MgGeN2 (space group R-3m), +3% biaxial strain in the (0001) plane
functional: GGA-PBEsol
relative change in the (0001) interplanar spacing: -0.753 %

KZnSb (space group P6̄m2), +3% (0001) biaxial strain
functional: GGA-PBEsol
relative change in the (0001) interplanar spacing: -0.854 %